First-principles data

[rev-vdW-DF2] 6-layer WSe₂ in AbA BcB CaC BcB AbA BcB stacking, sites lettered from the bottom, anions in capitals (remark: not checked against measurements): valence-band maximum (VBM) vs. vacuum above the slab = -5.062 eV, vacuum-aligned CBM (top-side vacuum reference) = -4.037 eV
[HISS] wurtzite aluminum nitride, substitutional Ga on the Al site neighboring a N vacancy, net spin 1 μB at charge +2 and 0 μB at charge +1 (remark: this method missed its lab check): trap level Et − Ev (2+/1+) = 1.38 eV, trap depth Ec − Et (2+/1+) = 5.24 eV
[r²SCAN] cubic RuSi (ruthenium monosilicide) (Pm3̄m, cubic), vacancy-assisted Co migration, on Ru's site, paired with a vacancy of Ru (remark: not checked against measurements): Eb(solute–vacancy), with Eb > 0 for attraction = 0.18 eV
[r2SCAN with half a core hole] amorphous In-Zn oxide (In:Zn = 5:1), O atom (neighbours In at 2.09 Å (which has 6 O), In at 2.11 Å (6 O), In at 2.19 Å (5 O); 3.45 Å from the defect) at an O vacancy (charge 0; the missing O was bonded to 4 In; nearest metals In at 2.1 Å, In at 2.2 Å, In at 2.6 Å, In at 2.7 Å and Zn at 3.3 Å), 1 eV broadening, energy scale calibrated to ZnO's measured peak (remark: not checked against measurements; a learned potential made the glass; the structure isn't a minimum in HSE06): O K-edge XANES peak height (absolute cross section, peak 1 of 3) = 0.92 Mb, maximum cross-section σ_max of O K-edge absorption peak 2 of 3 = 0.69 Mb, O K-edge NEXAFS cross section at the 3rd of 3 maxima = 0.90 Mb
[LAK on r2SCAN geometries] InGaZnO₄ in the amorphous phase, Zn atom (bonded to 4 O; to 5 O without the defect; 3.42 Å from the defect) at an O vacancy holding two H (charge 0; as one H on metal and a hydroxyl; the missing O was bonded to 3 In; nearest metals In at 2.0 Å, In at 2.2 Å, In at 2.3 Å, Zn at 3.0 Å and In at 3.2 Å) (remark: such values missed their lab check; a learned potential made the glass; includes a lasting rearrangement of the glass): QCC C_Q for Zn-67 = -32.7 MHz
[r2SCAN-D4//ωB97X-D3(BJ)] the gas-phase protolysis RuCp2 + CH3C(O)OH → Ru(CH3C(O)O)Cp + CpH (remark: the same calculation in ωB97M-V missed its lab check on activation energies; the saddle lies below the separated products): enthalpy of the singlet transition state relative to the separated reactants at 298 K = 177.0 kJ mol⁻¹
[B3LYP-D4/C-PCM] first intermediate in the aqueous cleavage of the Ge-O bond of Ge(OH)3-OSiH3 (a cluster model of SiGe's oxide) by oxalic acid, 3 further explicit waters, etchant at 1 mol/L, associative path; at this point: adduct: Ge–O(leaving group) distance = 1.818 Å
[HSE06 ΔSCF on r2SCAN+rVV10 geometries] hydroxylated α-Al2O3(0001), with 15.3 bridging OH per nm², C atom (in a molecule with no bond to the surface; bonded to 3 H and C; one of 8 alike) of intact adsorbed Hf(NEt2)4, coverage 0.73 per nm² (remark: its lab check passed, but had no case like this): BE(C 1s) relative to E_vac of the surface prior to adsorption (single-line experimental calibration) = 289.22 eV
[HSE] BN (F-43m), Be on B's site next to C on N's site, in its lowest form at each charge (remark: the pair may not be bound; not checked against measurements): trap level Et − Ev (1-/2-) = 3.28 eV, d(ET − EV)/dp, -1/-2 level = 4 meV/GPa, d[EC − ε(-1/-2)]/dP = 0 meV/GPa
[r2SCAN on HSE06 geometries] rutile tin dioxide, substitutional Al on the Sn site neighboring substitutional Nb on the Sn site, charge +1, spin 1/2, about Cs symmetry, nucleus: Sn with 6 O at 2.03 to 2.25 Å, 2.25 Å from the atom with the most spin (remark: the isotropic part lacks core polarization): isotropic ¹¹⁹Sn hyperfine coupling constant A_iso = 100 MHz, anisotropic ¹¹⁹Sn hyperfine coupling constant b (A∥ = a + 2b) = 5.34 MHz
[ωB97X-D3(BJ)] transition state for gas-phase ligand exchange between SiHCl₃ and In(CH₃)₃ to give SiCl₃CH₃ and InH(CH₃)₂, singlet path: unsigned imaginary frequency νi = 189 cm^-1, Si–In distance for the extra bond between the two reactants = 2.86 Å, Mayer bond order of the extra silicon–indium bond connecting the two reactant fragments = 0.21, q_Hirshfeld (first reactant fragment) = -0.16 e
[G0W0@ωB97X-D3(BJ)//ωB97X-D3(BJ)] gaseous SbMe2(NEt2), name: (diethylamido)dimethylantimony: binding energy of occupied level 1 counted down from the HOMO, degenerate levels counted once = 7.9 eV
[r²SCAN] β-gallium(III) oxide (C2/m, monoclinic), substitutional Fe on the Ga site neighboring Li at an interstitial site, in its lowest form at each charge (remark: the pair may not be bound; the supercell may bias an open shell's anisotropy; not checked against measurements): linear strain dependence of the formation energy under in-plane biaxial tension on (001), defect charge +2, Fermi level pinned at the valence band edge = -128 meV/%, strain sensitivity of the charged-state formation energy at the VBM, q = +2, uniaxial tensile stress along [100], signed per unit tensile strain = -62 meV/%
[RPBE//rev-vdW-DF2] an adlayer of NO on Al/Ru-terminated RuAl(110), 1.01 nm² cell (remark: not checked against measurements): integral adsorption energy per adsorbate at 1.0 nm⁻² (negative if bound) = -2.42 eV, integral adsorption energy per adsorbate at 3.9 nm⁻² (negative if bound) = -2.54 eV, integral adsorption energy per adsorbate at 5.9 nm⁻² (negative if bound) = -2.47 eV, integral adsorption energy per adsorbate at 7.9 nm⁻² (negative if bound) = -2.41 eV, integral adsorption energy per adsorbate at 8.9 nm⁻² (negative if bound) = -2.13 eV, integral adsorption energy per adsorbate at 11.8 nm⁻² (negative if bound) = -1.50 eV
[PBE0-D3(BJ)/SMD//B3LYP-D4] the aqueous oxidation of the Si-Si bond of SiH2-SiH2 in the ring SiH2(SiH2)4 (a cluster model of amorphous silicon) by H2O2, 3 further explicit waters, etchant at 1 mol/L, multistep oxidation (remark: this method missed its lab check; the change with temperature is unreliable): log10 of the Eyring rate constant per bond (s⁻¹) at 80 °C and 1 M etchant = -6.1
[optB88-vdW//rev-vdW-DF2] SiFI₂ adsorbed on the Si-terminated HfSi(210) surface (b < c < a) (remark: the same calculation in rev-vdW-DF2 missed its lab check): reaction energy of formation from gaseous HF, SiH₄, HI and H₂ = -5.01 eV
[rev-vdW-DF2] the reaction CH2CHCHCCH2* → CH2CCHCCH2* + H* on Al/Cu-terminated η2-CuAl(001) (axes b < c < a) (remark: this method missed its lab check): intrinsic activation energy of the surface step, from the adsorbed reactant = 1.42 eV, saddle-point energy with respect to the gaseous reactant = -1.12 eV
[ωB97M-V//ωB97X-D3(BJ)] gas-phase ion-pair formation e⁻ + Rh(iPr-amd)(C2H4) → Rh(C2H4)⁺ + iPr-amd⁻ + e⁻, iPr-amd: N,N'-diisopropylacetamidinato (remark: not checked against measurements): thermochemical reaction threshold ΔE(0 K) = 8.26 eV
[r2SCAN+rVV10] M-phase (P21/c) Hf₀.₅Zr₀.₅O₂ (011) film with 8 layers of metal ions and vacuum on both sides, Hf and Zr in alternate planes, with 3 × (O added as a peroxide) on each face per 38 Å² cell (remark: not checked against measurements): average bond length in cation layer 7 from the surface with the higher vacuum level = 2.147 Å, average bond length in cation layer 8 from the surface with the higher vacuum level = 2.148 Å
[HSE06 ΔSCF on r2SCAN+rVV10 geometries] H-terminated Si(100)-(2×1) (one H per dimer atom), C atom (in C7H9Mn; bonded to H, 2 C and Mn; one of 4 alike) of the adsorbed product of the step Si-H* + Mn(EtCp)2 → Si-Mn(EtCp)* + EtCpH, coverage 0.85 per nm² (remark: not checked against measurements; the free molecule's spin state is unsure; the product may have lower forms): EB(C 1s) − EB(C 1s of C bonded to 4 H in gas-phase CH₄) = -1.35 eV
[r²SCAN] amorphous mixed oxide of indium, gallium and zinc in the atomic proportions 3:1:1, In atom (bonded to 6 O; 3.78 Å from the defect) at an O vacancy (charge +2; the missing O was bonded to 2 In and 1 Ga; nearest metals Ga at 2.1 Å, In at 2.2 Å, In at 2.3 Å, In at 3.2 Å and Zn at 3.3 Å) (remark: not checked against measurements; a learned potential made the glass; includes a lasting rearrangement of the glass; without the cell's charged background, about 0.2 eV higher per unit of positive charge; with the core hole its sign may differ): In 1s binding energy shift in the initial-state approximation, relative to the In mean in the pristine film = -0.14 eV, initial-state chemical shift of the In 1s XPS binding energy from the same atom's defect-free value = -0.31 eV
[r2SCAN+rVV10] α-cristobalite SiO₂(101) at a hydroxyl coverage of 4.9 nm⁻² (one OH per silanol Si), reaction O-AlMe2* + glycol → O-AlMe(OCH2CH2OH)* + CH4 (co-reactant's ligand exchange; following O-H* + AlMe3 → O-AlMe2* + CH4; the grafted Al is bonded to one O and one OH of the surface), 1.63 nm² cell: lower bound on the magnitude of the unstable-mode frequency at the transition state = 1036 cm^-1
[HSE06 on r2SCAN geometries] amorphous In-Ga oxide (In:Ga = 1:2), Ga atom (bonded to 5 O; 3.55 Å from the defect) at an O vacancy holding one H (charge +1; as H on metal; the missing O was bonded to 1 In and 2 Ga; nearest metals Ga at 1.7 Å, In at 2.2 Å, Ga at 2.4 Å, In at 3.2 Å and Ga at 3.6 Å) (remark: such values missed their lab check; a learned potential made the glass; the sign means little, as η is near 1): gallium-71 quadrupolar coupling C_Q = -14.0 MHz
[r²SCAN] bixbyite indium(III) oxide, substitutional C on the O site neighboring substitutional Zn on the In site, charge +3, on the In site with 6 O at 2.13 to 2.23 Å (remark: such values missed their lab check): O 1s XPS binding energy shift from the pristine host (initial-state approximation, one atom 2.2 Å away from the defect center) = 2.79 eV, initial-state ΔEB(O 1s) w.r.t. perfect crystal (avg. of 2 atoms at r = 2.3 Å from defect center, lower-valued of 2 site types at this r) = 1.42 eV, O 1s BE shift vs. defect-free bulk in the initial-state approximation (single atom 2.3 Å from the defect centre, higher-valued of 2 environments at this distance) = 2.72 eV, O 1s XPS binding energy shift from the pristine host (initial-state approximation, one atom 2.9 Å away from the defect center) = 0.83 eV, initial-state O 1s BE shift vs. pristine bulk (one atom at 3.3 Å from the defect center, lower-valued of 2 distinct environments there) = 1.24 eV, O 1s BE shift vs. defect-free bulk in the initial-state approximation (single atom 3.3 Å from the defect centre, higher-valued of 2 environments at this distance) = 1.38 eV